Simulation summary

Task: estimate the HSE06+SOC result for mobile electrons in trigonal Ba3CaGe2O6 [P-3m1, #164].
Answer: maximum PF/τ at 300 K 19 ×10¹⁰ W/(m K² s), maximum PF/τ at 600 K 48 ×10¹⁰ W/(m K² s) and maximum PF/τ at 900 K 70 ×10¹⁰ W/(m K² s)

Q: What does r²SCAN+rVV10 give for tetragonal AgCuAl2Te4 [I-4, #82]?
A: The specific isochoric heat capacity cv at T = 298 K is 0.255 J/(g K).

Q: What does r²SCAN+SOC give for SrAs [P-62m] (remark: The undoped crystal's own electrons and holes change the coefficient by 10 μV/K or more up to 10¹⁸ per cm³ at 300 K, up to 10¹⁹ at 600 K and up to 10²⁰ at 900 K, and the second set's often at heavier doping and lower temperature too. Those values, of which some even have their sign reversed, hang on the gap, and on giving electrons and holes the same relaxation time. r2SCAN usually makes a gap too narrow. HSE06 gives these bands a gap of 0.55 eV)?
A: The σa/τ (undoped, 300 K) is 0.0041 ×10¹⁸ per Ω m s, the σa/τ (undoped, 600 K) is 0.13 ×10¹⁸ per Ω m s, the σa/τ (undoped, 900 K) is 0.51 ×10¹⁸ per Ω m s, the undoped electrical conductivity over relaxation time along the c axis at 300 K is 0.026 ×10¹⁸ per Ω m s, the undoped electrical conductivity over relaxation time along the c axis at 600 K is 0.92 ×10¹⁸ per Ω m s and the undoped electrical conductivity over relaxation time along the c axis at 900 K is 4.2 ×10¹⁸ per Ω m s.

Task: estimate the r2SCAN meta-GGA result for monoclinic K3NaTh2O6 [C2/c, #15] (temperature: 300 K).
Answer: phonon thermal conductivity (κph) 1.7 W/(m·K), kL (no isotope scattering) 1.7 W/(m·K), κL at 100 nm grain size 1.4 W/(m·K), lattice contribution to the thermal diffusivity 0.84 mm²/s, heat capacity at constant volume (Cv) 2.06 MJ/(m³ K) and heat-capacity-weighted anharmonic linewidth (% of frequency) 3.9